First-principles data

| compound | space group | system | experiment | functional | remark | result |
|---|---|---|---|---|---|---|
| InN4Sc2Y | R3m | neutral vacant N site (next to 3 Sc and 3 Y), 32-atom cell, μ_i = μ_i(pure element) | - | MACE-MPA-0 (machine-learned potential) | - | ΔE_f 3.75 eV |
| CaFeSi2O6 | C2/c | N substituting for O (site 1 of 3), 8.33% N | - | HSEsol | doubtful | computed maximum gap around the Fermi energy 1.845 eV |
| rutile titanium dioxide | - | (001) surface, 8.8 Å thin film | TiO2 (rutile, P42/mnm): mean surface energy = 2.2 J/m² (calorimetry) | DFT (PBEsol) | - | specific surface energy 1.23 J m-2 |
| cotunnite-type SrH2 | Pnma | (001) surface, 18.0 Å film | - | HSE06@PBE | - | computed band gap E_g 4.01 eV |
| GeSeSn4Te4 | R3m | (11-20) surface, 4.3 Å thin film | - | DFT (PBEsol) | - | mean nearest-neighbour (NN) spacing 2.826 Å; z_max − z_min of the slab's atomic positions 2.273 Å; closest atom–atom distance 2.532 Å |
| PtS4Sn | P2/m | two-dimensional (2D) nanosheet, 3-layer stack | - | PBE+D3(BJ) | - | energy of cleavage 0.44 J m-2 |
| 2H-silicon | - | (10-10) surface, slab thickness 16.6 Å, H-passivated | - | DFT (PBEsol) | - | slab thickness between the outermost non-H nuclei 14.31 Å; shortest distance between non-H atoms 2.343 Å |
| HfSe2Te2Zr | Pm | - | - | DFT (PBE) | doubtful: the k-mesh, or the interpolation on it, may be too coarse | density of states within about 0.2 eV of the Fermi energy 0.220 states/eV per atom |
| Hg2S4SeZn3 | Imm2 | (010) surface, 7.9 Å thin film | - | DFT (PBEsol) | - | ionization potential 5.35 eV |
| LaThZn | Ima2 | - | - | DFT (PBEsol) | - | atomic volume 26.1 A^3/atom |
| CoFe | Cmmm | (100) surface, 7.0 Å film | - | MACE-MPA-0 (machine-learned potential) | - | specific surface energy 2.58 J m-2 |
| Cu3Se2 | P-421m | (100) surface, 6.2 Å thin film | - | DFT (PBEsol) | - | mean nearest-neighbour (NN) spacing 2.322 Å; z_max − z_min of the slab's atomic positions 5.954 Å; closest atom–atom distance 2.301 Å |
| PdSeTe | P3m1 | Se-site S, 1 of 9 replaced | - | DFT (LDA) | - | substitution energy E_sub 0.00 eV |
| Ca5Sr | C2/m | - | - | DFT (r2SCAN) | - | length of lattice vector a 6.927 Å; b lattice parameter 11.98 Å; cell length c 6.923 Å; volumetric mass density 1.765 g cm⁻³; mean nearest-neighbour (NN) spacing 3.959 Å; Sr–neighbour distance averaged over the 12 closest atoms 4.006 Å |
| Dy2NbO8Ta | P2 | - | - | DFT (PBEsol) | doubtful: the cells may be in different spin or electronic states, so their differences needn't come from the stated change | atomic volume 12.1 A^3/atom |
| HfTi3AuZn | Cm | - | - | PET-OMat-S (machine-learned potential) | - | atomic volume 17.7 A^3/atom |
| HfZr | P-6m2 | - | - | DFT (PBEsol) | - | density of states within about 0.4 eV of the Fermi energy 0.976 states/eV per atom |
| Al2AsP | R3m | - | - | DFT (PBEsol) | - | length of lattice vector a 3.942 Å; cell length c 19.32 Å |
| cobalt aluminide | R-3m | Co-site Ru, 1 of 16 replaced | - | optB88-vdW | doubtful: it includes the strain energy of another functional's geometry | substitution energy E_sub -0.10 eV |
| Ti4N4Cl3Br | Fmm2 | - | - | PBE+D3(BJ) | - | bulk modulus B_0 46 GPa |
| quartz-type germanium dioxide | - | (0001) surface, 5.7 Å thin film | - | PET-OMat-S (machine-learned potential) | - | specific surface energy 1.54 J m-2 |
| CdSeTeZn | P3m1 | (11-20) surface, 6.4 Å thin film | - | PET-OMAD-S+D3(BJ) (machine-learned potential) | - | specific surface energy 0.43 J m-2 |
| SiGeO4 | C2221 | - | - | DFT (PBE) | doubtful: it includes the strain energy of another functional's geometry | mixing enthalpy with respect to P43212 SiO2 and P43212 GeO2 15.54 meV atom⁻¹ |
| Ga6AlInN8 | Cm | - | - | DFT (r2SCAN) | - | atomic volume 11.8 A^3/atom |